1. LaNi4Cu (space group Cmmm): r2SCAN unscreened free-carrier plasma energy ħω_p 3.74 eV, unscreened plasma energy (minimum over polarisation directions) 3.08 eV, energy of the lowest plasmon mode 23.14 eV, localized surface plasmon resonance quality factor −ε_1/ε_2 at 633 nm 0.21, solar absorptance of an opaque sample 38 %, visible light transmittance of a 10 nm film 20 %
2. BaPd2PtIn4 (space group R-3m): r2SCAN unscreened free-carrier plasma energy ħω_p 4.84 eV, unscreened plasma energy (minimum over polarisation directions) 2.58 eV, energy of the lowest plasmon mode 10.86 eV, localized surface plasmon resonance quality factor −ε_1/ε_2 at 633 nm 0.82, solar absorptance of an opaque sample 38 %, visible light transmittance of a 10 nm film 45 %
3. Sr2CuAu4Ga3 (space group P-4m2): r2SCAN unscreened free-carrier plasma energy ħω_p 5.16 eV, unscreened plasma energy (minimum over polarisation directions) 4.32 eV, energy of the lowest plasmon mode 10.61 eV, localized surface plasmon resonance quality factor −ε_1/ε_2 at 633 nm 0.76, solar absorptance of an opaque sample 31 %, visible light transmittance of a 10 nm film 28 %
4. Sc2MgAg (space group P4/mmm): r2SCAN unscreened free-carrier plasma energy ħω_p 2.96 eV, unscreened plasma energy (minimum over polarisation directions) 2.22 eV, energy of the lowest plasmon mode 11.59 eV, localized surface plasmon resonance quality factor −ε_1/ε_2 at 633 nm 0.22, solar absorptance of an opaque sample 42 %, visible light transmittance of a 10 nm film 35 %